Calculated properties

Crystal  Symmetry  Method  Atomic volume [Å³ per atom]
Sr2PdAg  P4/mmm  HISS  28.8